{"compound": "Cu", "space_group": "Fm-3m, no. 225", "system": "substitutional-interstitial Si-O pair (Si on the Cu site), 108-site supercell, pair separation 4.02 Å, 1 common host neighbor, O coordinated by 6 Cu", "method": "DFT-r2SCAN", "d_min(O-Cu) [Å]": 1.96}